Crystal, Symmetry, Case, Theory, Remark, Result
(010)-oriented Ag2SiTe3 surface, "Cmc2_1, orthorhombic", 3.8 Å film, r2SCAN meta-GGA, -, ionization potential 5.29 eV
(100)-oriented MnBiS2Br surface, "C2/m, monoclinic", 12.5 Å film, DFT (PBEsol), not the ground state, WF 3.87 eV
RhCoZnGa, "F-43m, cubic", "neutral Ga antisite on the Rh site, 32-atom cell", HSE06 hybrid DFT, -, mean density of states in a window of roughly ±0.4 eV centred on EF 0.197 states/eV per atom
Ga2Al5As7, "Cm, monoclinic", "neutral As self-interstitial, 42-atom cell", HSE06 hybrid DFT, -, calculated max. energy gap near EF 1.159 eV; calculated energy of the lowest unoccupied state relative to the highest occupied state 1.159 eV; total magnetization of the cell 1 μ_B; highest spin moment of any atom 0.326 μ_B
TaMoN, P4/nmm, "Se substituting for N, 25% Se", vdW-DF, -, mean density of states in a window of roughly ±0.4 eV centred on EF 0.332 states/eV per atom
SrLaAgSe3, P21/m, -, SevenNet-0 (machine-learned potential), -, average volume per atom 27.2 Å^3/atom
Tb2BiO2, "I4/mmm, tetragonal", -, DFT (PBEsol), -, average volume per atom 19.6 Å^3/atom
(110)-oriented YScPd2 surface, "Fm-3m, cubic", 9.5 Å film, r2SCAN meta-GGA, -, nearest-neighbor distance averaged over all atoms 2.756 Å; vertical distance between the film's topmost and bottommost nuclei 7.727 Å; minimum atomic pair distance r_min 2.700 Å
Sc2C3N6, "C2/m, monoclinic", "neutral C vacancy (site 1 of 2), 33-atom cell, from the pure elements", DFT (PBEsol), -, defect formation enthalpy ΔHf 2.36 eV
Ga2AsSb, "P1, triclinic", "neutral Sb vacancy (site 4 of 4), 48-atom cell, from the pure elements", optPBE-vdW, doubtful: it includes the strain energy of another functional's geometry, defect formation enthalpy ΔHf 1.38 eV
(100)-oriented HfAsP surface, "P4/nmm, tetragonal", 14.3 Å film, r2SCAN meta-GGA, -, calculated band-gap energy 0.00 eV
ScZr2Zn5, "I4/mmm, tetragonal", -, HISS, -, calculated band-gap energy 0.00 eV